formula & symmetry & case & functional & remark & result & experiment \\
\hline
tungsten disilicide & - & (4 3 1̄)-oriented surface, C11b structure, unreconstructed step vicinal to (110), PBEsol rank-2 edge termination at midway chemical potentials, lowest coordination on Si (5 neighbours), nonstoichiometry +1 Si per period vs. bulk and terraces & r²SCAN+rVV10 on rescaled PBEsol geometries & not checked against measurements & work function φ 4.66 eV & - \\
1.5% biaxially expanded Pt(111) & - & - & RPBE & the program warned about an electronic state & work function φ 5.51 eV & - \\
CoSi2 & Fm-3m & cleavage through a sheet of Al on Si sites in the (111) plane, fluorite-type structure, 2.05 Al per nm² or 1 per 4 primitive cells of the plane, neutral cell, cut between atomic planes 1.53 Å apart, with Si outermost on both sides, with Al on the relaxed surface after cleaving & r²SCAN & - & work function φ (of the face with Al) 4.88 eV & - \\
Ru & P63/mmc & cleavage through a sheet of Au on Ru sites in the (0001) plane, 3.95 Au per nm² or 1 per 4 primitive cells of the plane, neutral cell, cut between atomic planes 2.13 Å apart, with Au on the relaxed surface after cleaving & r²SCAN & - & work function φ (of the face with Au) 5.09 eV & - \\
hexagonal cobalt & #194 & (303̄2) surface plane, unreconstructed stepped surface, (101̄1) terraces with closely spaced top two planes, edge termination second lowest in PBEsol energy, with 6-fold coordinated Co as its least coordinated atom & LDA on rescaled PBEsol geometries & not checked against measurements & work function φ 4.98 eV & Co (hcp, P63/mmc): work function = 5 eV \\